Calculated properties

We ran r2SCAN on HSE06 geometries on a N_{C}-V_{Si} pair in beta-SiC (3C polytype, charge -1, spin 1, about C3v symmetry, nucleus: Si with 4 C at 1.83 to 1.91 Å, 1.83 Å from the atom with the most spin, mean of 6 alike) and found that its ∫(ρ↑ − ρ↓) dV over the atom's Voronoi cell is 0.007 electrons.

When the reaction Si-O + HBr → Si-Br + H-O of one molecule with one Si-O bond in amorphous silicon oxycarbide with 9% C and no H (modelled as Si42C10O64) (at one 1.67 Å bond picked as typical, with the attacked Si bonded to 3 O and 1 C, and the leaving O to 2 Si at an angle of 131° to the bond) is calculated with r2SCAN+rVV10 (remark: barely checked against measurements; the glass is a bond-switching model; probably about 0.2 eV too low, to judge by coupled cluster on molecules), the TS energy (relative to the isolated molecule and bare glass) is 2.00 eV and the activation energy relative to the molecule's lowest-energy state next to the bond is 2.53 eV.

When an O atom (bonded to 1 In and 2 Ga; 3.60 Å from the defect) at interstitial H (charge -1; as H on metal; nearest metals Ga at 1.7 Å, In at 1.9 Å, Ga at 3.0 Å, Ga at 3.3 Å and In at 3.3 Å) in amorphous In-Ga-O with In:Ga = 1:2 is calculated with DFT (r2SCAN) (remark: such values missed their lab check; a learned potential made the glass; usually not the lowest form at this charge), the C_Q(¹⁷O) is 4.48 MHz and the asymmetry ηQ of the quadrupole coupling tensor is 0.60.

When an O atom (bonded to 4 In; 3.68 Å from the defect) at an O vacancy holding one H (charge -1; as H on metal; the missing O was bonded to 3 In; nearest metals In at 1.8 Å, In at 2.1 Å, In at 2.4 Å, In at 3.4 Å and In at 3.6 Å) in amorphous In-Zn-O with In:Zn = 5:1 is calculated with LAK on r2SCAN geometries (remark: such values missed their lab check; a learned potential made the glass; it may ionize in a larger cell; metals trap two of the electrons, and in HSE06 such forms are almost never as stable as charge +1), the C_Q(¹⁷O) is 1.29 MHz.

We ran rev-vdW-DF2 on CH₃CH₂CHC* on Al/Cu-terminated θ-CuAl₂(101) (remark: this method missed its lab check) and found that its formation energy relative to CH₄(g) and H₂(g) is 3.76 eV.

When P-substituted 2H-MoSe₂ (P63/mmc, 1% of Se replaced, N_P = 3.2×10²⁰ cm⁻³) (layered bulk crystal, periodic neutral dopants, pristine r2SCAN+rVV10 cell, no SOC) is calculated with TASK on r2SCAN+rVV10 geometries (remark: not checked against measurements), the dopant-induced energy shift of the lowest-lying state split from the valence-band edge is -0.390 eV, the spectral weight (SW) of the lowest of the levels split from the top of the valence band is 9 %, the energy shift upon doping of the second-lowest component of the split valence band maximum is 0.072 eV and the spectral weight in the next-to-lowest level arising from valence band edge splitting is 90 %.

We ran rev-vdW-DF2 on CH₃CH₂I* → C₂H₅* + I* on Ru(0001) with 1.3 1,5-cyclooctadiene molecules per nm² preadsorbed (1.59 nm² cell, cod: 1,5-cyclooctadiene) (remark: not checked against measurements) and found that its reaction energy at infinite separation of the adsorbed species is -1.56 eV.

We ran hybrid DFT (HSE06) on the Irᵢ defect in beta-Si₃N₄ (charge -2, spin 1/2, about C3h symmetry, nucleus: Si with 4 N at 1.78 to 1.86 Å and 1 Ir at 2.45 Å, 2.45 Å from the atom with the most spin, mean of 3 alike) (remark: this charge is never the stable one) and found that its ∫(ρ↑ − ρ↓) dV over the atom's Voronoi cell is 0.042 electrons, its atomic s spin population ρs (PAW sphere) is 0.001 electrons, its spin-up minus spin-down p occupation in the atom's PAW sphere is 0.010 electrons and its integrated d spin density inside the atomic PAW sphere is 0.008 electrons.

We ran PBEsol ΔSCF on r2SCAN+rVV10 geometries on a C atom (bonded to 3 H and C) of intact adsorbed EtOH on fluorine-terminated m-HfO₂(001) with a bridging F density of 7.6 nm⁻² (surface coverage 0.95 nm⁻²) (remark: its lab check passed, but had no case like this; one of several forms of this termination; the surface is metastable, as it has a lower form) and found that its C 1s BE (vs. E_vac of the adsorbate-free surface, one-point calibration to experiment) is 290.90 eV.

When the aqueous cleavage of the Zn-O bond of Zn(OH)(H2O)2-OZn(OH)(H2O)2 (a cluster model of an oxide of In, Ga, Zn or Sn, such as IGZO or ITO) by HF2⁻ with NH4⁺ (microsolvated by 3 additional H2O, c(preassociated etchant) = 1 mol/L, entering ligand first adds to the metal center) is calculated with ωB97M-V/SMD//B3LYP-D4 (remark: this method missed its lab check; the metal has fewer neighbors than in many solids, so may react far more easily than its film; the metal may hold too few waters; ωB97M-V's barriers on metals are below measured ones; forms with a further bridge, which can be much lower, were left out), the maximum Gibbs energy rise from the reactants or any on- or off-path minimum to a later transition state at 25 °C is 63.1 kJ mol⁻¹ and the log10 k (Eyring, per bond, k in s⁻¹, 25 °C, 1 M preassociated etchant) is 1.7.

When H₃PO₄-assisted hydrolysis of the B-O bond in B(OH)F-OSi(OH)₃ (a borosilicate glass cluster model) in aqueous solution (associative pathway, 3 additional explicit waters, etchant concentration 1 mol/L) is calculated with PBE0-D3(BJ)/SMD//B3LYP-D4 (remark: this method missed its lab check; the change with temperature is unreliable; rough, as its top isn't a saddle), the log10 of the pseudo-first-order Eyring rate constant per bond in s⁻¹ at 80 °C and 1 mol/L etchant is 5.6 and the log10 of the pseudo-first-order Eyring rate constant per bond in s⁻¹ at 160 °C and 1 mol/L etchant is 4.9.

When Zn2SnO4 (P4122) with Sb on 6.25% of the Sn sites (7.7×10²⁰ cm⁻³) (periodic array of neutral dopants, at the undoped r2SCAN lattice, no spin-orbit coupling) is calculated with DFT (r2SCAN) (remark: the same calculation in HSE06 missed its lab check), the Moss–Burstein shift from rigid-band filling of the pure host to the same electron concentration is 0.963 eV, the m*_opt (undoped host, rigid bands, same electron concentration) is 0.399 mₑ and the bare plasma frequency ωp of the pristine host under rigid-band n-type doping to the same carrier density is 1.63 eV.

When gaseous Cr(CO)5(NCMe) (name: (acetonitrile)pentacarbonylchromium) is calculated with ωB97M-V//ωB97X-D3(BJ) (remark: not checked against measurements; far from the other functionals; the double hybrid and the other functionals disagree), the vertical IP is 7.04 eV and the adiabatic ionisation energy is 6.60 eV.

When the dissociation of adsorbed CH₃CH₂OH to adsorbed CH₃CH₂O and H on Mo(110) with 2.3 preadsorbed acetylacetonate ligands per nm² (1.75 nm² cell, acac: acetylacetonate) is calculated with RPBE//rev-vdW-DF2 (remark: the layer has a lower arrangement that the search missed; the barrier may be too high, as the path starts above the reactants' lowest state; the reactant is unbound in this method, so this means little), the activation energy from the adsorbed reactant is 0.76 eV.

When a 4-layer stack of WSi2N4 in AbBcBbA BcCaCcB CaAbAaC BcCaCcB stacking (stacking sequence read from the bottom up, capital letters denote anions) is calculated with optB86b-vdW (remark: not checked against measurements), the average electrostatic potential at the atoms of layer 2 relative to those of layer 1 (layers numbered from the bottom) is 142.2 mV, the average electrostatic potential at the atoms of layer 3 relative to those of layer 2 (layers numbered from the bottom) is 137.9 mV and the average electrostatic potential at the atoms of layer 4 relative to those of layer 3 (layers numbered from the bottom) is -138.9 mV.

We ran rev-vdW-DF2//r2SCAN+rVV10 on iridium (100) surface, bare before adsorption, with 10.2 × 10¹⁴ O atoms/cm² adsorbed (1.18 nm² slab cell) (remark: a rebuilt layer, which a real surface needn't reach; r2SCAN+rVV10 missed its lab check on level shifts) and found that its Φ is 6.57 eV and its ΔΦ relative to the unmodified surface is 0.77 eV.

We ran PBE0-D3(BJ)/SMD//B3LYP-D4 on H₃O⁺-mediated Si–C bond hydrolysis in Si(OH)₃–CH₃ (low-k SiCOH cluster model) in aqueous solution (1 further explicit water, etchant at 1 mol/L, dissociative path) (remark: this method missed its lab check; with so few waters the separated reactants lie too high, so the etchant seems too reactive) and found that its ΔG(separated reactants → reactant complex) at 25 °C is 13.8 kJ mol⁻¹, its Gibbs energy of the first transition state relative to the separated reactants (Si-C breaks and H transfer, 25 °C) is 152.6 kJ/mol, its Gibbs energy of the first intermediate relative to the separated reactants (with the bond broken and nothing in its place, 25 °C) is 129.9 kJ/mol, its free energy of INT2 (bond broken, no replacement group bound) with respect to the isolated reactants at 25 °C is 135.9 kJ mol⁻¹ and its ΔG of the product complex vs. separated reactants (25 °C) is -38.1 kJ mol⁻¹.

We ran DD-PBE0 on HSE06 geometries on an Al_{Si}-Sn_{Si} pair in alpha-quartz SiO₂ (charge 0, spin 1/2, about C1 symmetry, nucleus: Si with 4 O at 1.59 to 1.62 Å, 3.34 Å from the atom with the most spin) (remark: HSE06, which gave the structure, may spread the hole too far; the isotropic part lacks core polarization) and found that its ²⁹Si isotropic hyperfine coupling constant is 0.97 MHz and its ²⁹Si anisotropic hyperfine parameter b (with A∥ = a + 2b) is -0.40 MHz.

We ran rev-vdW-DF2 on Si₂H₆(ads) → SiH₃SiH₂(ads) + H(ads) on RhSi(011) (MnP structure, b < a < c), Si termination, Si precoverage 12.6 nm⁻² (slab cell with a surface area of 1.58 nm²) (remark: not checked against measurements; the search may have missed a lower arrangement of the layer) and found that its reaction energy at infinite separation of the adsorbed species is -0.78 eV.

We ran r2SCAN+rVV10 on layered hexagonal (held flat) AlN with Ga on 16.7% of the cation sites and Gd on 16.7% of the cation sites (stress-free, one quasi-random Al32Ga8Gd8N48 cell) and found that its effective coordination number of aluminum is 4.2, its mean bond length at Al sites is 1.957 Å, its effective coordination number of gallium is 4.0, its mean bond length at Ga sites is 1.992 Å, its effective coordination number of gadolinium is 4.7 and its mean bond length at Gd sites is 2.251 Å.

When HF-mediated Si–O bond scission in the SiO₂ model cluster SiF₃-OSi(OH)₃ in water (associative pathway, 6 additional explicit waters, etchant concentration 1 mol/L) is calculated with PBE0-D3(BJ)/SMD//B3LYP-D4 (remark: this method missed its lab check; the change with temperature is unreliable), the log10 of the pseudo-first-order Eyring rate constant per bond in s⁻¹ at 80 °C and 1 mol/L etchant is 7.1.

When an Au_{Co}-V_{Co} pair in hcp Co (P6₃/mmc) (in the lowest-energy configuration along its migration path) is calculated with RPBE (remark: a rival form or path lies close; this method missed its lab check), the minimum principal component of the elastic dipole tensor (positive = expansive) is 2.9 eV, the middle principal value of the elastic dipole tensor Pij (positive = expands the crystal) is 5.2 eV and the largest principal value of the elastic dipole tensor (positive for lattice expansion) is 7.4 eV.

We ran ωB97X-D3(BJ) on the transition state of the gas-phase protolysis Pt(MeCp)(CH3)Cl2 + HCl → Pt(MeCp)Cl3 + CH4 (elementary reaction 1 of 2 in the spin-singlet route) and found that its H–C distance (bond formed in the reaction) is 1.23 Å and its H-C MBO (bond formed on reaction) is 0.56.

We ran HSE06-D3(BJ) on r2SCAN+rVV10 geometries on 1H-WSe₂ monolayer (free-standing) with two nearest-possible Se vacancies on opposite faces, plus one S atom (at the point of landing) and found that its theoretical zone-center energy gap in a periodic sheet of 79 atoms is 1.75 eV.